| Compound | Method | Remark | E$_{a}$ relative to separately adsorbed reactants [eV] |
|---|---|---|---|
| reaction Zr(N(CH3)2)3(Cp)* + H* → Zr(N(CH3)2)3* + CpH* on Al-terminated D023-ZrAl3(110) | r²SCAN+rVV10//rev-vdW-DF2 | the same calculation in rev-vdW-DF2 missed its lab check; a lower path, on which other bonds change too, may exist; a lower minimum lies just before the saddle | 1.34 |